Calculated properties

We ran PBEsol on InNb3N4 (Pm-3m) and found that its incompressibility is 277 GPa.

We ran r2SCAN on the (01-12) face of Ba3CdTa2O9 (P-3m1) (remark: may be polar) and found that its surface energy per unit area is 1.3 J/m2.

When ZrPd (Cmcm) is calculated with optB86b-vdW, the mass density is 8.71 g/cc, the energy above the lowest-energy combination of other phases is -6 meV per atom and the Fermi-level density of states is 0.68 per eV per atom.

We ran HSE06+D3 on ordered HgTe0.8Se0.2 (R3m) and found that its mass density is 8.16 g/cc and its energy above the lowest-energy combination of other phases is 10 meV per atom.

We ran PBEsol on YCoAl2 (Cmcm) and found that its formation energy per atom is -0.5 eV atom⁻¹.

We ran HSE06 on Y2O2Se (P-3m1) and found that its computed lowest direct bandgap is 3.40 eV.

We ran HSE06 on Ca2SiSe4 (Pnma) and found that its computed lowest direct bandgap is 3.46 eV, its mass density is 3.51 g/cc and its energy above the lowest-energy combination of other phases is 1 meV per atom.

We ran r2SCAN on the (401) surface of TlAs (C2/m) and found that its surface energy per unit area is 0.2 J/m2.